Computed values

amorphous InGaZnO₄ with a low mass density of 5.53 g cm⁻³, Zn atom (neighbours O at 1.91, 1.97, 1.97 and 2.07 Å; nearest metal In at 2.93 Å; 2.52 Å from the defect) at interstitial H (charge +1; as a hydroxyl; nearest metals Zn at 2.5 Å, Ga at 2.7 Å, In at 2.8 Å, Zn at 2.9 Å and Zn at 3.0 Å); HSE06 on r²SCAN geometries (remark: such values missed their lab check; a learned potential made the glass); ⁶⁷Zn quadrupolar coupling constant C_Q: 22.7 MHz; ηQ: 0.45